Simulation summary

Within r²SCAN-D4/SMD//B3LYP-D4, the Ge-Ge bond-breaking attack of HF2⁻(aq) on the Ge(OH)2F-GeH3 cluster model of germanium (3 further explicit waters, etchant at 1 mol/L, an alternative to the lowest path found, associative path) (remark: this method missed its lab check; the vibrations don't confirm a saddle; ωB97M-V's barriers for Ge and SiGe are far above those from measured etch rates) is found to have a Gibbs energy barrier at 25 °C (largest rise from the reactants or any minimum reached first) of 125.8 kJ/mol.
Within ωB97M-V/SMD//B3LYP-D4, the aqueous cleavage of the Si-N bond of Si(SiH3)2(NH2)-NHSiH3 (a cluster model of silicon-rich nitride) by F⁻ (3 further explicit waters, etchant at 1 mol/L, associative path) (remark: this method missed its lab check; rough, as its top isn't a saddle; ωB97M-V's Si-N barriers are far below those from measured etch rates) is found to have a Gibbs energy barrier at 25 °C (largest rise from the reactants or any minimum reached first) of 77.9 kJ/mol, a log10 of the Eyring rate per bond in s⁻¹ (25 °C, 1 mol/L of etchant) of -0.9 and a log10 of the second-order Eyring rate constant per bond in L mol⁻¹ s⁻¹ (25 °C, dilute limit) of -0.9.
Within r²SCAN-D4/SMD//B3LYP-D4, wet-chemical Si-H bond oxidation by aqueous H2SO5 in a Si(SiH3)F2-H cluster representing silicon (3 further explicit waters, etchant at 1 mol/L, its parts already together, multistep oxidation) (remark: this method missed its lab check) is found to have a Gibbs energy barrier at 25 °C (largest rise from the reactants or any minimum reached first) of 53.8 kJ/mol and a log10 of the Eyring rate per bond in s⁻¹ (25 °C, 1 mol/L of preassociated etchant) of 3.4.
F⁻-induced Ge-H bond rupture in the GeH(SiH3)2-H cluster of SiGe, with NH4⁺, in water (3 further explicit waters, etchant at 1 mol/L, its parts already together, direct path with no adduct) was studied in PBE0-D3(BJ)/SMD//B3LYP-D4 (remark: this method missed its lab check; ωB97M-V's barriers for Ge and SiGe are far above those from measured etch rates), where its Gibbs energy barrier at 25 °C (largest rise from the reactants or any minimum reached first) equals 142.8 kJ/mol and its log10 of the Eyring rate per bond in s⁻¹ (25 °C, 1 mol/L of preassociated etchant) equals -12.2.
Within ωB97M-V/SMD//B3LYP-D4, the aqueous cleavage of the Si-O bond of Si(OSiH3)F2-OSiH3 (a cluster model of SiO2) by OH⁻ (6 further explicit waters, etchant at 1 mol/L, associative path) (remark: this method missed its lab check) is found to have a Gibbs energy barrier at 25 °C (largest rise from the reactants or any minimum reached first) of 68.2 kJ/mol and a log10 of the Eyring rate per bond in s⁻¹ (25 °C, 1 mol/L of etchant) of 0.8.
Within PBE0-D3(BJ)/SMD//B3LYP-D4, the aqueous cleavage of the Si-O bond of Si(CH3)2(OH)-OSi(OH)3 (a cluster model of a low-k organosilicate) by H2F3⁻ (3 further explicit waters, etchant at 1 mol/L, associative path) (remark: this method missed its lab check) is found to have a Gibbs energy barrier at 25 °C (largest rise from the reactants or any minimum reached first) of 79.5 kJ/mol and a log10 of the Eyring rate per bond in s⁻¹ (25 °C, 1 mol/L of etchant) of -1.1.
the aqueous oxidation of the Ga-P bond of Ga(OH)2(H2O)-PH2 (a cluster model of GaP) by H2O2 (1 further explicit water, etchant at 1 mol/L, multistep oxidation) was studied in LC-ωPBE-D3(BJ)/SMD//B3LYP-D4 (remark: this method missed its lab check; B3LYP-D4 and ωB97M-V disagree, so the saddle may be misplaced; the metal has fewer neighbors than in many solids, so may react far more easily than its film; the metal may hold too few waters; ωB97M-V's barriers on metals are below measured ones), where its Gibbs energy barrier at 25 °C (largest rise from the reactants or any minimum reached first) equals 120.5 kJ/mol and its log10 of the Eyring rate per bond in s⁻¹ (25 °C, 1 mol/L of etchant) equals -8.3.
Within ωB97M-V/SMD//B3LYP-D4, the aqueous cleavage of the Si-Si bond of Si(SiH3)F2-SiH3 (a cluster model of silicon) by HF2⁻ (6 further explicit waters, etchant at 1 mol/L, associative path) (remark: this method missed its lab check; rough, as its top isn't a saddle; B3LYP-D4 and ωB97M-V disagree, so the saddle may be misplaced) is found to have a Gibbs energy barrier at 25 °C (largest rise from the reactants or any minimum reached first) of 41.1 kJ/mol, a log10 of the Eyring rate per bond in s⁻¹ (25 °C, 1 mol/L of etchant) of 5.6 and a log10 of the second-order Eyring rate constant per bond in L mol⁻¹ s⁻¹ (25 °C, dilute limit) of 5.6.
H3PO4 attack on a Ge(OGeH3)(OH)2-OGeH3 cluster representing GeO2 with Ge–O bond rupture in aqueous medium (3 further explicit waters, etchant at 1 mol/L, associative path) was studied in ωB97M-V/C-PCM//B3LYP-D4 (remark: this method missed its lab check), where its Gibbs energy barrier at 25 °C (largest rise from the reactants or any minimum reached first) equals 25.1 kJ/mol and its log10 of the Eyring rate per bond in s⁻¹ (25 °C, 1 mol/L of etchant) equals 8.4.
Within PBE0-D3(BJ)/SMD//B3LYP-D4, the aqueous cleavage of the Si-O bond of Si(OSiH3)(OH)2-OH (a cluster model of SiO2) by water (3 further explicit waters, in pure water, an alternative to the lowest path found, associative path) (remark: this method missed its lab check) is found to have a Gibbs energy barrier at 25 °C (largest rise from the reactants or any minimum reached first) of 79.2 kJ/mol.
H3PO4-assisted hydrolysis of the Ge–Si bond in the SiGe cluster model GeH2(OH)-SiH3 in aqueous solution (3 further explicit waters, etchant at 1 mol/L, an alternative to the lowest path found, direct path with no adduct) was studied in LC-ωPBE-D3(BJ)/SMD//B3LYP-D4 (remark: this method missed its lab check; ωB97M-V's barriers for Ge and SiGe are far above those from measured etch rates), where its Gibbs energy barrier at 25 °C (largest rise from the reactants or any minimum reached first) equals 188.2 kJ/mol.
Within ωB97M-V/SMD//B3LYP-D4, Si–Ge bond oxidation by aqueous H2O2/HF in the Si(GeH3)3-GeH3 cluster model of SiGe (3 further explicit waters, etchant at 1 mol/L, its parts already together, one-step oxidation) (remark: this method missed its lab check; ωB97M-V's barriers for Ge and SiGe are far above those from measured etch rates) is found to have a Gibbs energy barrier at 25 °C (largest rise from the reactants or any minimum reached first) of 148.0 kJ/mol and a log10 of the Eyring rate per bond in s⁻¹ (25 °C, 1 mol/L of preassociated etchant) of -13.1.
Within ωB97M-V/C-PCM//B3LYP-D4, the aqueous Cd–Se oxidation reaction between H2O2 and the Cd(OH)(H2O)2–SeH molecular cluster model of CdSe (3 further explicit waters, etchant at 1 mol/L, an alternative to the lowest path found, multistep oxidation) (remark: this method missed its lab check; the vibrations don't confirm a saddle; probably too high, as this functional overestimates saddles with a long O-O bond; the metal has fewer neighbors than in many solids, so may react far more easily than its film; the metal may hold too few waters; ωB97M-V's barriers on metals are below measured ones) is found to have a Gibbs energy barrier at 25 °C (largest rise from the reactants or any minimum reached first) of 125.2 kJ/mol.
Within LC-ωPBE-D3(BJ)/SMD//B3LYP-D4, the aqueous cleavage of the Si-Si bond of Si(SiH3)(OH)2-SiH3 (a cluster model of silicon) by water (no further explicit waters, etchant at 1 mol/L, direct path with no adduct) (remark: this method missed its lab check) is found to have a Gibbs energy barrier at 25 °C (largest rise from the reactants or any minimum reached first) of 151.9 kJ/mol and a log10 of the Eyring rate per bond in s⁻¹ (25 °C, in pure water) of -13.8.
Within LC-ωPBE-D3(BJ)/SMD//B3LYP-D4, the HF-mediated aqueous cleavage, with H3O⁺, of the Si-Si bond of Si(OH)2-Si on a cage edge, in a ten-atom silicon cluster model capped with H mimicking a (100) face (3 further explicit waters, etchant at 1 mol/L, its parts already together, associative path) (remark: this method missed its lab check; a lower path may exist) is found to have a Gibbs energy barrier at 25 °C (largest rise from the reactants or any minimum reached first) of 105.4 kJ/mol and a log10 of the Eyring rate per bond in s⁻¹ (25 °C, 1 mol/L of preassociated etchant) of -5.7.
the aqueous oxidation of the Si-P bond of Si(OH)3-PH2 (a cluster model of phosphorus-doped silicon) by H2O2 (3 further explicit waters, etchant at 1 mol/L, an alternative to the lowest path found, multistep oxidation) was studied in r²SCAN-D4/SMD//B3LYP-D4 (remark: this method missed its lab check), where its Gibbs energy barrier at 25 °C (largest rise from the reactants or any minimum reached first) equals 56.6 kJ/mol.
wet-etch cleavage of the Si–Sb linkage in SiH2(OH)–SbH2 by NH2O⁻ in aqueous solution, a cluster model for antimony-doped silicon (3 further explicit waters, etchant at 1 mol/L, associative path) was studied in LC-ωPBE-D3(BJ)/SMD//B3LYP-D4 (remark: this method missed its lab check), where its Gibbs energy barrier at 25 °C (largest rise from the reactants or any minimum reached first) equals 37.4 kJ/mol and its log10 of the Eyring rate per bond in s⁻¹ (25 °C, 1 mol/L of etchant) equals 6.2.
Within ωB97M-V/SMD//B3LYP-D4, H3PO4 attack on a TaO(OH)2-OTaO(OH)2 cluster representing Ta2O5 with Ta–O bond rupture in aqueous medium (2 further explicit waters, etchant at 1 mol/L, a path on which the metal first binds the new group) (remark: this method missed its lab check; a lower path may exist; the metal has fewer neighbors than in many solids, so may react far more easily than its film; the metal may hold too few waters; ωB97M-V's barriers on metals are below measured ones; forms with a further bridge, which can be much lower, were left out) is found to have a Gibbs energy barrier at 25 °C (largest rise from the reactants or any minimum reached first) of 69.4 kJ/mol and a log10 of the Eyring rate per bond in s⁻¹ (25 °C, 1 mol/L of etchant) of 0.6.
Within LC-ωPBE-D3(BJ)/SMD//B3LYP-D4, the corner-site Si(OH)-Si bond of a Si10 cluster model of H-terminated Si(111), oxidized in water by a H2O2 + HCl mixture (3 further explicit waters, etchant at 1 mol/L, its parts already together, multistep oxidation) (remark: this method missed its lab check) is found to have a Gibbs energy barrier at 25 °C (largest rise from the reactants or any minimum reached first) of 135.5 kJ/mol and a log10 of the Eyring rate per bond in s⁻¹ (25 °C, 1 mol/L of preassociated etchant) of -11.0.
Within r²SCAN-D4/SMD//B3LYP-D4, the aqueous cleavage of the Ti-O bond of TiF3-OTi(OH)3 (a cluster model of TiO2) by water (3 further explicit waters, in pure water, hydrolysis) (remark: this method missed its lab check; the metal has fewer neighbors than in many solids, so may react far more easily than its film; the metal may hold too few waters; ωB97M-V's barriers on metals are below measured ones; forms with a further bridge, which can be much lower, were left out) is found to have a Gibbs energy barrier at 25 °C (largest rise from the reactants or any minimum reached first) of 47.3 kJ/mol and a log10 of the Eyring rate per bond in s⁻¹ (25 °C, in pure water) of 4.5.
Within r²SCAN-D4/SMD//B3LYP-D4, H3PO4 attack on a Zr(OH)3-OZr(OH)3 cluster representing ZrO2 with Zr–O bond rupture in aqueous medium (3 further explicit waters, etchant at 1 mol/L, a path on which the metal first binds the new group) (remark: this method missed its lab check; the metal has fewer neighbors than in many solids, so may react far more easily than its film; the metal may hold too few waters; ωB97M-V's barriers on metals are below measured ones; forms with a further bridge, which can be much lower, were left out) is found to have a Gibbs energy barrier at 25 °C (largest rise from the reactants or any minimum reached first, even off the path) of 49.5 kJ/mol and a log10 of the Eyring rate per bond in s⁻¹ (25 °C, 1 mol/L of etchant) of 4.1.
Within PBE0-D3(BJ)/SMD//B3LYP-D4, the aqueous-phase reaction WO2(OH)-OWO2OH + H2C2O4 breaking the W-O bond (cluster model of WO3) (3 further explicit waters, etchant at 1 mol/L, a path on which the metal first binds the new group) (remark: this method missed its lab check; the metal has fewer neighbors than in many solids, so may react far more easily than its film; the metal may hold too few waters; ωB97M-V's barriers on metals are below measured ones; forms with a further bridge, which can be much lower, were left out) is found to have a Gibbs energy barrier at 25 °C (largest rise from the reactants or any minimum reached first) of 40.7 kJ/mol and a log10 of the Eyring rate per bond in s⁻¹ (25 °C, 1 mol/L of etchant) of 5.7.
Within ωB97M-V/SMD//B3LYP-D4, the aqueous cleavage of the Si-O bond of Si(OH)3-OH by H3PO4 (4 further explicit waters, etchant at 1 mol/L, an alternative to the lowest path found, associative path) (remark: this method missed its lab check) is found to have a Gibbs energy barrier at 25 °C (largest rise from the reactants or any minimum reached first) of 69.7 kJ/mol.
Ge-H bond oxidation by H2O2 with F⁻ ions in aqueous solution, Ge(SiH3)3-H cluster model of SiGe (3 further explicit waters, etchant at 1 mol/L, its parts already together, one-step oxidation) was studied in ωB97M-V/C-PCM//B3LYP-D4 (remark: this method missed its lab check; B3LYP-D4 and ωB97M-V disagree, so the saddle may be misplaced; probably too high, as this functional overestimates saddles with a long O-O bond; ωB97M-V's barriers for Ge and SiGe are far above those from measured etch rates), where its Gibbs energy barrier at 25 °C (largest rise from the reactants or any minimum reached first) equals 163.2 kJ/mol and its log10 of the Eyring rate per bond in s⁻¹ (25 °C, 1 mol/L of preassociated etchant) equals -15.8.
Within LC-ωPBE-D3(BJ)/SMD//B3LYP-D4, the aqueous oxidation of the Ga-Sb bond of GaCl2(H2O)-SbH2 (a cluster model of GaSb) by H2O2 (3 further explicit waters, etchant at 1 mol/L, a second alternative to the lowest path found, multistep oxidation) (remark: this method missed its lab check; the vibrations don't confirm a saddle; the metal has fewer neighbors than in many solids, so may react far more easily than its film; the metal may hold too few waters; ωB97M-V's barriers on metals are below measured ones) is found to have a Gibbs energy barrier at 25 °C (largest rise from the reactants or any minimum reached first) of 135.0 kJ/mol.
the cleavage of the Si-C bond of SiF3-CH2Cl by water in aqueous solution, with SiF3-CH2Cl as a cluster model of a low-k film as made or after a plasma (3 further explicit waters, in pure water, associative path) was studied in DLPNO-CCSD(T)/CBS//B3LYP-D4 plus ωB97M-V/SMD solvation (remark: this method missed its lab check), where its Gibbs energy barrier at 25 °C (largest rise from the reactants or any minimum reached first) equals 148.8 kJ/mol and its log10 of the Eyring rate per bond in s⁻¹ (25 °C, in pure water) equals -13.3.
the aqueous oxidation of the Si-Si bond of SiH-Si under the dimer of a nine-atom cage cut from Si(100) and capped with H (a cluster model of silicon) by peracetic acid (3 further explicit waters, etchant at 1 mol/L, multistep oxidation) was studied in ωB97M-V/C-PCM//B3LYP-D4 (remark: this method missed its lab check), where its Gibbs energy barrier at 25 °C (largest rise from the reactants or any minimum reached first) equals 118.8 kJ/mol and its log10 of the Eyring rate per bond in s⁻¹ (25 °C, 1 mol/L of etchant) equals -8.0.
Within ωB97M-V/C-PCM//B3LYP-D4, the cleavage of the Ge–O bond by H3PO4 in water for the Ge(OH)2F-OSiH3 cluster model of oxidized SiGe (3 further explicit waters, etchant at 1 mol/L, associative path) (remark: this method missed its lab check) is found to have a Gibbs energy barrier at 25 °C (largest rise from the reactants or any minimum reached first) of 72.6 kJ/mol and a log10 of the Eyring rate per bond in s⁻¹ (25 °C, 1 mol/L of etchant) of 0.1.
Within r²SCAN-D4/SMD//B3LYP-D4, the Ti–O cleavage reaction Ti(OSiH3)2(OH)–OSiH3 + HF + H3O⁺ in water (titanium silicate cluster model) (3 further explicit waters, etchant at 1 mol/L, its parts already together, a path on which the metal first binds the new group) (remark: this method missed its lab check; the metal has fewer neighbors than in many solids, so may react far more easily than its film; the metal may hold too few waters; ωB97M-V's barriers on metals are below measured ones; forms with a further bridge, which can be much lower, were left out) is found to have a Gibbs energy barrier at 25 °C (largest rise from the reactants or any minimum reached first) of 31.4 kJ/mol and a log10 of the Eyring rate per bond in s⁻¹ (25 °C, 1 mol/L of preassociated etchant) of 7.3.
Within r²SCAN-D4/SMD//B3LYP-D4, the aqueous cleavage of the Ga-O bond of Ga(OH)2(H2O)-OSn(OH)3 (a cluster model of an oxide of In, Ga, Zn or Sn, such as IGZO or ITO) by H2O2 (keeping its O-O bond) (3 further explicit waters, etchant at 1 mol/L, a path on which the metal first binds the new group) (remark: this method missed its lab check; the metal has fewer neighbors than in many solids, so may react far more easily than its film; the metal may hold too few waters; ωB97M-V's barriers on metals are below measured ones; forms with a further bridge, which can be much lower, were left out) is found to have a Gibbs energy barrier at 25 °C (largest rise from the reactants or any minimum reached first) of 41.5 kJ/mol and a log10 of the Eyring rate per bond in s⁻¹ (25 °C, 1 mol/L of etchant) of 5.5.
Within LC-ωPBE-D3(BJ)/SMD//B3LYP-D4, neutral hydrolysis of the Ta–N bond of TaO(OH)2-NHTaO(OH)2 (a model cluster for the oxidized tantalum nitride surface) in water (3 further explicit waters, in pure water, hydrolysis) (remark: this method missed its lab check; the metal has fewer neighbors than in many solids, so may react far more easily than its film; the metal may hold too few waters; ωB97M-V's barriers on metals are below measured ones; forms with a further bridge, which can be much lower, were left out) is found to have a Gibbs energy barrier at 25 °C (largest rise from the reactants or any minimum reached first) of 48.5 kJ/mol and a log10 of the Eyring rate per bond in s⁻¹ (25 °C, in pure water) of 4.3.
neutral Si–N hydrolysis of Si(NH2)3-NH2 (Si3N4 cluster model) in water (no further explicit waters, etchant at 1 mol/L, an alternative to the lowest path found, associative path) was studied in ωB97M-V/C-PCM//B3LYP-D4 (remark: this method missed its lab check; ωB97M-V's Si-N barriers are far below those from measured etch rates), where its Gibbs energy barrier at 25 °C (largest rise from the reactants or any minimum reached first) equals 108.7 kJ/mol.